| Crystal | Space group | Theory | Result |
|---|---|---|---|
| Na₃CmO₄ | Fmmm | r2SCAN | volume per atom 13.1 A^3/atom |
| FrAsH | C2/m | r²SCAN+rVV10 | avg. Bader vol. (Fr) 42.3 Å^3; avg. Bader vol. (As) 34.7 Å^3; avg. Bader vol. (H) 10.3 Å^3 |